Simulation summary

At the r2SCAN+rVV10 level, a surface Y atom (bonded to 5 O, and to O of the adsorbate; 1.0 Å below the adsorbate-free surface's top heavy atom; one of 3 alike) beside reacted HCOOH (split into CHO2 (on Y) and H (on O)) on bare bixbyite Y2O3(111) (coverage 0.52 per nm²) (remark: other products may be lower) shows a smallest bonded Y–O distance of 2.19 Å, a longest Y-O bond distance of 2.34 Å and an yttrium–oxygen bond distance to the adsorbate of 2.54 Å.